DFT results

Crystal	Space group	System	Method	Calculated smallest direct gap [eV]
IrSbS(100)	Pmn2₁, no. 31	thickness t = 3.8 Å	LDA	0.535